Calculated properties

[r2SCAN] a-Ga-Zn-O (cation ratio Ga:Zn = 1:5), Zn atom (bonded to 4 O; 3.14 Å from the defect) at an O vacancy with one H 2.3 Å away (charge -1; as H on metal; the missing O was bonded to 1 Ga and 3 Zn; the metals nearest to the vacant site are Zn at 1.3 Å, Ga at 1.5 Å, Zn at 2.0 Å, Zn at 2.4 Å and Zn at 3.5 Å) (remark: not checked against measurements; a learned potential made the glass; metals trap two of the electrons, and in HSE06 such forms are almost never as stable as charge +1; without the cell's charged background, about 0.2 eV higher per unit of positive charge; with the core hole its sign may differ): initial-state ΔBE(Zn 1s) vs. the Zn mean in the defect-free film = 0.17 eV, initial-state Zn 1s core-level binding energy shift relative to the same atom in the defect-free structure = 0.12 eV
[r2SCAN] amorphous In-Zn oxide (In:Zn = 1:2), Zn atom (bonded to 4 O; 3.73 Å from the defect) at interstitial H (charge +1; as a hydroxyl; nearest metals Zn at 2.3 Å, Zn at 2.5 Å, Zn at 2.5 Å, In at 2.6 Å and Zn at 2.7 Å) (remark: not checked against measurements; a learned potential made the glass; without the cell's charged background, about 0.2 eV higher per unit of positive charge; with the core hole its sign may differ): initial-state ΔBE(Zn 1s) vs. the Zn mean in the defect-free film = 0.08 eV, initial-state Zn 1s core-level binding energy shift relative to the same atom in the defect-free structure = 0.19 eV
[r2SCAN] amorphous multicomponent oxide with In, Ga and Zn cations in a mole ratio of 5:1:6, Zn atom (bonded to 4 O; 3.73 Å from the defect) at interstitial H (charge -1; as H on metal; nearest metals Zn at 1.6 Å, Zn at 1.9 Å, In at 2.0 Å, Zn at 2.2 Å and In at 3.4 Å) (remark: not checked against measurements; a learned potential made the glass; usually not the lowest form at this charge; without the cell's charged background, about 0.2 eV higher per unit of positive charge; with the core hole its sign may differ): initial-state ΔBE(Zn 1s) vs. the Zn mean in the defect-free film = -0.25 eV, initial-state Zn 1s core-level binding energy shift relative to the same atom in the defect-free structure = -0.04 eV
[r2SCAN] amorphous In-Ga-Zn oxide (In:Ga:Zn = 2:1:3), Zn atom (bonded to 4 O; 3.86 Å from the defect) at an O vacancy (charge +2; the missing O was bonded to 2 In and 2 Zn; nearest metals Zn at 1.8 Å, In at 2.6 Å, Zn at 2.6 Å, In at 2.7 Å and In at 3.4 Å) (remark: not checked against measurements; a learned potential made the glass; includes a lasting rearrangement of the glass; without the cell's charged background, about 0.2 eV higher per unit of positive charge; with the core hole its sign may differ): initial-state ΔBE(Zn 1s) vs. the Zn mean in the defect-free film = 0.49 eV, initial-state Zn 1s core-level binding energy shift relative to the same atom in the defect-free structure = -0.02 eV
[r2SCAN] a-In-Zn-O (cation ratio In:Zn = 1:1), Zn atom (bonded to 3 O; to 4 O without the defect; 1.80 Å from the defect) at an O vacancy (charge 0; the missing O was bonded to 1 In and 2 Zn; nearest metals In at 1.2 Å, Zn at 1.8 Å, Zn at 1.8 Å, In at 3.4 Å and Zn at 3.5 Å) (remark: not checked against measurements; a learned potential made the glass; with the core hole its sign may differ): initial-state ΔBE(Zn 1s) vs. the Zn mean in the defect-free film = 0.71 eV, initial-state Zn 1s core-level binding energy shift relative to the same atom in the defect-free structure = 1.00 eV
[r2SCAN] a-Ga-Zn-O (cation ratio Ga:Zn = 1:1), Zn atom (bonded to 4 O; 2.55 Å from the defect) at interstitial H (charge +1; as a hydroxyl; nearest metals Zn at 2.3 Å, Zn at 2.3 Å, Ga at 2.4 Å, Zn at 2.5 Å and Ga at 3.0 Å) (remark: not checked against measurements; a learned potential made the glass; without the cell's charged background, about 0.2 eV higher per unit of positive charge; with the core hole its sign may differ): initial-state ΔBE(Zn 1s) vs. the Zn mean in the defect-free film = 0.14 eV, initial-state Zn 1s core-level binding energy shift relative to the same atom in the defect-free structure = 0.31 eV
[r2SCAN] a-Ga-Zn-O (cation ratio Ga:Zn = 2:1), Zn atom (bonded to 4 O; 2.41 Å from the defect) at an O vacancy holding two H (charge 0; as two H on metals; the missing O was bonded to 2 Ga and 2 Zn; nearest metals Zn at 1.7 Å, Ga at 2.0 Å, Ga at 2.2 Å, Zn at 2.4 Å and Zn at 3.5 Å) (remark: not checked against measurements; a learned potential made the glass; with the core hole its sign may differ): initial-state ΔBE(Zn 1s) vs. the Zn mean in the defect-free film = 0.48 eV, initial-state Zn 1s core-level binding energy shift relative to the same atom in the defect-free structure = 0.21 eV
[r2SCAN] a-In-Zn-O (cation ratio In:Zn = 1:3), Zn atom (bonded to 4 O; 2.71 Å from the defect) at interstitial H (charge -1; as H on metal; nearest metals Zn at 1.5 Å, Zn at 1.8 Å, Zn at 2.1 Å, Zn at 2.7 Å and Zn at 3.1 Å) (remark: not checked against measurements; a learned potential made the glass; usually not the lowest form at this charge; without the cell's charged background, about 0.2 eV higher per unit of positive charge; with the core hole its sign may differ): initial-state ΔBE(Zn 1s) vs. the Zn mean in the defect-free film = -0.39 eV, initial-state Zn 1s core-level binding energy shift relative to the same atom in the defect-free structure = 0.27 eV